First-principles data

According to PET-MAD-S 1.6+D3(BJ) (machine-learned potential), La2SSe2 (space group Immm) has a Voigt–Reuss–Hill shear modulus of 17.20 GPa, a modulus of elasticity (Hill average) of 45.17 GPa, a Poisson's ratio (Voigt–Reuss–Hill average) of 0.313, a vL (polycrystal) of 3.657 km/s, an aggregate shear-wave velocity VS of 1.908 km/s and a Debye temperature (elastic) of 198.4 K.
According to PBE0, Ba3SeO6 (space group R-3) has a Voigt–Reuss–Hill shear modulus of 24.51 GPa, a modulus of elasticity (Hill average) of 68.28 GPa, a C11 of 142.3 GPa, a C12 of 86.38 GPa, a C13 of 86.76 GPa and a C33 of 152.3 GPa.
At the PET-OMat-S (machine-learned potential) level, Hf2ZrTi3Al6 (space group C2/m) shows a Voigt–Reuss–Hill shear modulus of 60.48 GPa, a modulus of elasticity (Hill average) of 152.5 GPa, a max. Γ phonon freq. (computed cell) of 307.0 cm⁻¹, an energy of mixing ΔE_mix (reference states: HfTiAl2 and ZrTiAl2, both in space group P4/mmm) of 0.793 meV atom⁻¹, a Poisson's ratio (Voigt–Reuss–Hill average) of 0.261 and a vL (polycrystal) of 5.620 km/s.
According to PET-OMAD-S (machine-learned potential), Ti2Ge3C5 (space group R3m) has a Voigt–Reuss–Hill shear modulus of 82.62 GPa, a modulus of elasticity (Hill average) of 213.1 GPa, a C11 of 305.1 GPa, a C12 of 98.68 GPa, a C13 of 104.5 GPa and a C33 of 294.4 GPa.